With BEEF-vdW, we obtain for Co4Al3Ge (space group P4/mmm) a mean atomic volume of 11.8 Å³/atom.